Computed values

r2SCAN ΔSCF on r2SCAN+rVV10 geometries run on bare Pd(111) slab, C atom (bonded to O and 2 C, and to Pd of the surface; C-O 1.35 Å, C-C 1.43 to 1.52 Å, C-surface Pd 2.16 Å) of intact adsorbed hexafluoroacetylacetone (enol), coverage 0.95 per nm² (remark: its lab check passed, but had no case like this) finished: C 1s BE (vs. E_F, one-point calibration to experiment) = 285.93 eV